Calculated properties

PBEsol+SOC predicts that orthorhombic CoPd$_2$K$_2$S$_4$ in #69 has a magnetization M of 0.11 Bohr magnetons per atom.
PBEsol+U predicts that the (11-20) trigonal CrMgRbF$_6$ surface in #149 (10.5 Å film) has a magnetization M of 0.33 Bohr magnetons per atom.